Simulation summary

Within DFT-r2SCAN, ZrCuAl in Imma is found to have a C_abs/V of a small sphere in water (400–700 nm) of 19 μm²/μm³ and a C_abs/V of a small sphere in water (700–1350 nm) of 4.9 μm²/μm³.

Ca2Pd6Ge in P-3m1, No. 164 was studied in DFT-r2SCAN, where its C_abs/V of a small sphere in water (400–700 nm) equals 19 μm²/μm³ and its C_abs/V of a small sphere in water (700–1350 nm) equals 6.6 μm²/μm³.

Within DFT-r2SCAN, CaSn in Cmcm, No. 63 is found to have a C_abs/V of a small sphere in water (400–700 nm) of 13 μm²/μm³ and a C_abs/V of a small sphere in water (700–1350 nm) of 4.4 μm²/μm³.

Within DFT-r2SCAN, Y2RuZn in P4/mmm is found to have a C_abs/V of a small sphere in water (400–700 nm) of 17 μm²/μm³ and a C_abs/V of a small sphere in water (700–1350 nm) of 7.3 μm²/μm³.